First-principles data

According to DFT (r2SCAN), a neutral copper monovacancy in Ca5Cu2Cd (I4/mcm) (supercell size: 32 atoms) has a largest shift of a host atom of 0.159 Å.
According to DFT (r2SCAN), neutral oxygen in an interstitial position in Zr5Ti3N4 (Pmm2) (supercell size: 36 atoms) has a largest shift of a host atom of 0.159 Å.
At the DFT (r2SCAN) level, a neutral hafnium-on-titanium antisite in Hf2Ti2Al3 (Cmmm) (supercell size: 28 atoms) shows a largest shift of a host atom of 0.092 Å.
According to DFT (PBEsol), neutral copper in an interstitial position in Cd6S2SeTe3 (Cm) (supercell size: 36 atoms) has a largest shift of a host atom of 0.138 Å.
At the DFT (r2SCAN) level, a neutral oxygen monovacancy (site 6 of 6) in SrPbTi2O6 (C2/m) (supercell size: 40 atoms) shows a largest shift of a host atom of 0.435 Å.
At the DFT (r2SCAN) level, neutral hydrogen in an interstitial position in HfWMo2Si8 (Cmmm) (supercell size: 24 atoms) shows a largest shift of a host atom of 0.094 Å.
At the hybrid DFT (HSE06) level, neutral interstitial thallium in Li2TlBiCl6 (R-3) (supercell size: 30 atoms) shows a largest shift of a host atom of 0.586 Å.
According to DFT (r2SCAN), a neutral gold-on-palladium antisite in Pd4AuIn3 (P4/mmm) (supercell size: 32 atoms) has a largest shift of a host atom of 0.118 Å.
According to DFT (r2SCAN), a neutral O interstitial in TiNbV (P4/nmm) (24-atom cell) has a largest shift of a host atom of 0.331 Å.
At the DFT (r2SCAN) level, neutral interstitial aluminum in ZrIn2Al (I4/mmm) (supercell size: 36 atoms) shows a largest shift of a host atom of 1.142 Å.
At the DFT (r2SCAN) level, neutral interstitial palladium in TiPd5Si (P4/mmm) (supercell size: 28 atoms) shows a largest shift of a host atom of 0.171 Å.
At the hybrid DFT (HSE06) level, neutral hydrogen in an interstitial position in La3SbO7 (Cmcm) (supercell size: 44 atoms) shows a largest shift of a host atom of 0.407 Å.
According to DFT (PBEsol), neutral interstitial germanium in SrMgZn2Ge2 (P-3m1) (supercell size: 24 atoms) has a largest shift of a host atom of 1.139 Å.
At the hybrid DFT (HSE06) level, neutral interstitial nitrogen in In3GaAl3N7 (Cm) (supercell size: 42 atoms) shows a largest shift of a host atom of 0.732 Å.
According to DFT (r2SCAN), a neutral carbon-on-silicon antisite (next to 1 C) in Si3CGe2 (C2221) (supercell size: 24 atoms) has a largest shift of a host atom of 0.283 Å.
According to DFT (r2SCAN), neutral oxygen in an interstitial position in AgHS (C2/m) (supercell size: 24 atoms) has a largest shift of a host atom of 0.703 Å.
At the DFT (r2SCAN) level, neutral boron in an interstitial position in TaNi (P4/mmm) (supercell size: 32 atoms) shows a largest shift of a host atom of 0.359 Å.
According to DFT (r2SCAN), neutral interstitial bismuth in CsMg4SbBi2 (P4/mmm) (supercell size: 32 atoms) has a largest shift of a host atom of 0.238 Å.
According to DFT (r2SCAN), a neutral tantalum-on-niobium antisite (site 2 of 2) in VTaNbC3 (P3m1) (supercell size: 48 atoms) (remark: doubtful: the cell may not be fully relaxed) has a largest shift of a host atom of 0.032 Å.
At the DFT (r2SCAN) level, a neutral Li interstitial in Sr2Au2PAs (P-6m2) (24-atom cell) shows a largest shift of a host atom of 0.278 Å.
According to DFT (r2SCAN), neutral interstitial palladium in SrPdF6 (R-3) (supercell size: 32 atoms) has a largest shift of a host atom of 1.200 Å.
According to DFT (r2SCAN), neutral oxygen in an interstitial position in Pt2Au13 (P-1) (supercell size: 30 atoms) has a largest shift of a host atom of 0.432 Å.
According to DFT (PBEsol), a neutral iridium monovacancy in Hf2Ir2Co2InGa (P-4m2) (supercell size: 32 atoms) has a largest shift of a host atom of 0.131 Å.
According to DFT (r2SCAN), a neutral H interstitial in HgZn2SeTe2 (Pm) (24-atom cell) has a largest shift of a host atom of 1.228 Å.
At the DFT (r2SCAN) level, neutral interstitial silver in AgCuIn4 (Fmmm) (supercell size: 24 atoms) shows a largest shift of a host atom of 3.664 Å.
According to DFT (r2SCAN), a neutral B interstitial in Cu9Zn2Ge (P4/mmm) (48-atom cell) has a largest shift of a host atom of 0.206 Å.
According to r2SCAN+rVV10, neutral interstitial chromium in CrAlSe3 (Cmc21) (supercell size: 30 atoms) has a largest shift of a host atom of 0.313 Å.
According to DFT (r2SCAN), neutral copper in an interstitial position in Mn2ZnO6 (P-31m) (supercell size: 27 atoms) (remark: doubtful) has a largest shift of a host atom of 0.307 Å.
According to DFT (PBEsol), neutral hydrogen in an interstitial position in FeNi7 (I4/mmm) (supercell size: 32 atoms) has a largest shift of a host atom of 0.037 Å.
At the DFT (r2SCAN) level, a neutral Cu interstitial in HfSn3O8 (P2) (24-atom cell) shows a largest shift of a host atom of 0.181 Å.
At the DFT (r2SCAN) level, a neutral C interstitial in Hf3TaN4 (Pmm2) (32-atom cell) shows a largest shift of a host atom of 1.457 Å.
According to DFT (r2SCAN), neutral interstitial tin in Sr5Sn3 (Fmmm) (supercell size: 32 atoms) has a largest shift of a host atom of 0.996 Å.